Calculated properties

[HSE06 ΔSCF on r²SCAN+rVV10 geometries] bare α-Al₂O₃ (0001) substrate, surface Al atom (bonded to 3 O, and to Ru of the adsorbate; 0.5 Å above the adsorbate-free surface's top heavy atom) beside intact adsorbed Ru(EtCp)2, coverage 0.73 per nm² (remark: its lab check passed, but had no case like this): E_B(Al 2p3/2) − E_B(substrate Al 2p3/2) = -0.27 eV
[HSE06 ΔSCF on r²SCAN+rVV10 geometries] bare AlN(10-10), surface Al atom (bonded to 3 N, and to O of the adsorbate; 0.1 Å above the adsorbate-free surface's top heavy atom) beside reacted MeOH (split into CH3O (on Al) and H (on N)), coverage 1.08 per nm² (remark: its lab check passed, but had no case like this; other products may be lower): E_B(Al 2p3/2) − E_B(substrate Al 2p3/2) = 0.34 eV
[RPBE ΔSCF on r²SCAN+rVV10 geometries] pristine NiAl (110) facet, surface Al atom (bonded to 6 Ni and 2 Al, and to N of the adsorbate; 0.2 Å above the adsorbate-free surface's top heavy atom) beside intact adsorbed pyridine, coverage 1.08 per nm² (remark: its lab check passed, but had no case like this): E_B(Al 2p3/2) − E_B(substrate Al 2p3/2) = 0.31 eV
[r²SCAN ΔSCF on r²SCAN+rVV10 geometries] hydroxylated α-cristobalite SiO₂(101) (single silanols, 4.9 OH/nm²), Al atom (in CH3AlCl; bonded to C and Cl, and to 2 O of the surface) of the adsorbed product of the step O-H* + AlMe2Cl → O-AlMeCl* + CH4, coverage 0.61 per nm² (remark: not checked against measurements; the product may have lower forms): Al 2p3/2 CLS (reference: Al bonded to 2 C and Cl in AlMe2Cl gas) = -0.42 eV, initial-state part of the Al 2p3/2 shift (relative to Al bonded to 2 C and Cl in gaseous AlMe2Cl) = 0.25 eV, final-state (screening) part of the Al 2p3/2 shift (relative to Al bonded to 2 C and Cl in gaseous AlMe2Cl) = -0.67 eV
[PBEsol ΔSCF on r²SCAN+rVV10 geometries] pristine RuAl (110) facet, surface Al atom (bonded to 6 Ru and 3 Al, and to 2 C and Cr of the adsorbate; 0.1 Å below the adsorbate-free surface's top heavy atom) beside reacted Cr(CO)6 (split into C5CrO5 (on Al and Ru) and CO (on Al and Ru)), coverage 1.00 per nm² (remark: its lab check passed, but had no case like this; other products may be lower): E_B(Al 2p3/2) − E_B(substrate Al 2p3/2) = 0.64 eV